Computed values

At the a mean-field microkinetic model on optB88-vdW//rev-vdW-DF2 (worse than guessing on published processes) level, NiCl2/SiH3N(CH3)2 thermal ALD of NiSi2 (NiCl2 dosed first) on Si-terminated NiSi2(111) (doses: 10 Pa for 2 s then 100 Pa for 10 s, with 5 s purges) (remark: this model missed its lab check; growth from the precursor alone may be false; some by-products' volatility is assumed; saturation is unsure, as dense layers rebuild the surface; unlimited, CVD-like growth from an endless supply of gas; the amount may depend on the film's assumed reach) shows a net Ni atom uptake per ALD cycle at 400 °C of 33 atoms/nm² and a net Si atom uptake per ALD cycle at 400 °C of 66 atoms/nm².

At the a mean-field microkinetic model on rev-vdW-DF2 (worse than guessing on published processes) level, thermal ALD of Ni2Si on Ni-terminated δ-Ni2Si(100) (axes b < a < c) from Ni(EtCp)2, then SiCl4, then H2 (doses: 10 Pa for 2 s then 100 Pa for 10 s then 100 Pa for 10 s, with 5 s purges) (remark: this model missed its lab check; growth from the precursor alone may be false; the model has no sink for the precursor's carbon, so any that stays limits growth; unlimited, CVD-like growth from an endless supply of gas, off the film's composition, with solid C favoured; may be a numerical spike) shows a net Ni atom uptake per ALD cycle at 300 °C of 0.36 atoms/nm² and a net Si atom uptake per ALD cycle at 300 °C of 0.35 atoms/nm².

At the a mean-field microkinetic model on RPBE//rev-vdW-DF2 (worse than guessing on published processes) level, thermal ALD of NiSi on Ni/Si-terminated NiSi(111) from Ni(CH2CHCH2)Cp, then SiHCl3, then H2 (doses: 10 Pa for 2 s then 100 Pa for 10 s then 100 Pa for 10 s, with 5 s purges) (remark: this model missed its lab check; the model has no sink for the precursor's carbon, so any that stays limits growth; some by-products' volatility is assumed; self-limited growth, off the film's composition, with solid C favoured; not yet steady) shows a net Ni atom uptake per ALD cycle at 300 °C of 0.28 atoms/nm² and a net Si atom uptake per ALD cycle at 300 °C of 0.00 atoms/nm².